Mn2NiIn (space group F-43m)
functional: r2SCAN
orbital-resolved DOS at E_F for Mn 3d (eV⁻¹ per Mn atom): 0.43
orbital-resolved DOS at E_F for Ni 3d (eV⁻¹ per Ni atom): 0.45
orbital-resolved DOS at E_F for In 5s (eV⁻¹ per In atom): 0.034
orbital-resolved DOS at E_F for In 5p (eV⁻¹ per In atom): 0.32